Computed values

At the r²SCAN level, rhombohedral Sc3PbB5 (R-3m) shows a D_calc of 5.65 g/cm3, an E_compound − E_competing phases of 67 meV per atom, a cohesion energy of 5.84 eV atom⁻¹ and a DOS(EF) of 0.47 per eV per atom.
At the r²SCAN+U level, orthorhombic CaNi14FeO16 (Cmmm) shows a D_calc of 6.44 g/cm3 and an E_compound − E_competing phases of 29 meV per atom.
According to r²SCAN+rVV10, Li2Mg22N7F25 (Pmm2) has a D_calc of 3.16 g/cm3, an E_compound − E_competing phases of 48 meV per atom and a cohesion energy of 4.65 eV atom⁻¹.
According to r²SCAN+rVV10, cubic Ca3SiO (Pm-3m) has a D_calc of 2.66 g/cm3, an E_compound − E_competing phases of -29 meV per atom and a cohesion energy of 4.54 eV atom⁻¹.
According to r²SCAN, CdAl3Sb3Se (R3m) has a D_calc of 4.53 g/cm3, an E_compound − E_competing phases of 76 meV per atom and a cohesion energy of 3.08 eV atom⁻¹.
According to r²SCAN, tetragonal silver tungsten sulfide (I-42m) has a D_calc of 4.91 g/cm3, an E_compound − E_competing phases of 63 meV per atom and a cohesion energy of 4.03 eV atom⁻¹.
At the r²SCAN+rVV10 level, monoclinic Cs2Ta2Te3Se3 (C2) shows a D_calc of 6.24 g/cm3, a cohesion energy of 4.34 eV atom⁻¹ and a DOS(EF) of 0.223 per eV per atom.
As measured, PrSi (Pnma) has a density of 5.837 g/cm³ (X-ray). At the revTPSS level, tetragonal praseodymium monosilicide (I41/amd) shows a D_calc of 5.81 g/cm3 and a DOS(EF) of 0.97 per eV per atom.
According to r²SCAN, tetragonal Ta5Ni21Pt5Te10 (I4) has a D_calc of 10.28 g/cm3, an E_compound − E_competing phases of 30 meV per atom, a cohesion energy of 4.93 eV atom⁻¹ and a DOS(EF) of 0.51 per eV per atom.
In the lab, Ba3Al2As4 (orthorhombic) shows a density of 4.909 g/cm³ (200 K, from X-ray cell). According to r²SCAN+rVV10, orthorhombic Ba3Al2As4 (Pnma) has a D_calc of 4.88 g/cm3, an E_compound − E_competing phases of -20 meV per atom and a cohesion energy of 4.12 eV atom⁻¹.
At the r²SCAN level, orthorhombic CsCu2PS4 (Pmn21) shows a D_calc of 3.48 g/cm3, an E_compound − E_competing phases of 63 meV per atom and a cohesion energy of 3.56 eV atom⁻¹.
According to r²SCAN, rhombohedral GaAlO3 (R3c) has a D_calc of 5.32 g/cm3, an E_compound − E_competing phases of 15 meV per atom and a cohesion energy of 5.67 eV atom⁻¹.
At the r²SCAN+rVV10 level, tetragonal MgIn2SnSb4 (I-42m) shows a D_calc of 5.17 g/cm3, an E_compound − E_competing phases of 10 meV per atom and a cohesion energy of 2.90 eV atom⁻¹.
At the r²SCAN+rVV10 level, orthorhombic HgZn3Te4 (Pmn21) shows a D_calc of 6.36 g/cm3, an E_compound − E_competing phases of 9 meV per atom and a cohesion energy of 2.39 eV atom⁻¹.
According to HSE06, orthorhombic ZrSn2 (Cmcm) has a D_calc of 7.97 g/cm3 and an E_compound − E_competing phases of 28 meV per atom.
According to r²SCAN+rVV10, Cs2PtIn4 (I4/mmm) has a D_calc of 5.18 g/cm3, an E_compound − E_competing phases of 190 meV per atom, a cohesion energy of 2.82 eV atom⁻¹ and a DOS(EF) of 0.54 per eV per atom.
According to r²SCAN, Mn4Pd (I4/m) has a D_calc of 7.38 g/cm3, an E_compound − E_competing phases of 5 meV per atom, a cohesion energy of 3.62 eV atom⁻¹ and a DOS(EF) of 0.45 per eV per atom.
At the r²SCAN level, Lu4Cu3Ag (Im-3m) shows a D_calc of 10.43 g/cm3, an E_compound − E_competing phases of 19 meV per atom, a cohesion energy of 4.25 eV atom⁻¹ and a DOS(EF) of 0.51 per eV per atom.
At the r²SCAN+rVV10 level, orthorhombic LaHfAsS2 (Pnma) shows a D_calc of 6.82 g/cm3, an E_compound − E_competing phases of 85 meV per atom, a cohesion energy of 5.88 eV atom⁻¹ and a DOS(EF) of 0.07 per eV per atom.
At the r²SCAN level, trigonal Mg2V4B9 (P-3m1) shows a D_calc of 4.20 g/cm3, an E_compound − E_competing phases of 25 meV per atom, a cohesion energy of 5.81 eV atom⁻¹ and a DOS(EF) of 0.41 per eV per atom.
At the r²SCAN level, zinc-blende germanium carbide shows a D_calc of 5.88 g/cm3 and a cohesion energy of 5.36 eV atom⁻¹.
At the r²SCAN level, orthorhombic Sc2Hf5Ti2N10 (Cmcm) shows a D_calc of 9.50 g/cm3, an E_compound − E_competing phases of 19 meV per atom, a cohesion energy of 7.11 eV atom⁻¹ and a DOS(EF) of 0.20 per eV per atom.
At the r²SCAN+U level, orthorhombic Mg5Co2O8 (Immm) shows a D_calc of 4.18 g/cm3 and an E_compound − E_competing phases of 49 meV per atom.
At the r²SCAN level, Mn4MoN5 (P63/mmc) shows a D_calc of 6.75 g/cm3, an E_compound − E_competing phases of 8 meV per atom, a cohesion energy of 4.85 eV atom⁻¹ and a DOS(EF) of 0.24 per eV per atom.